Calculated properties

r2SCAN + harmonic transition-state theory gives Si dangling bond with two N and one O back bonds near the Si(001)/Si₄O₅N₂ interface (1.9 Å into the amorphous Si4O5N2 from interface 1, total charge 0, reaction: Si-H + H2S → Si-SH + H2) (remark: one path at one site in one model; an end point may not be fully relaxed; the products have a lower arrangement; only H's modes are counted; no tunnelling; not checked against measurements) a kinetic isotope effect on the reverse rate, hydrogen over deuterium (at 125 °C) of 1.7 and a kinetic isotope effect on the reverse rate, hydrogen over deuterium (at 400 °C) of 1.8.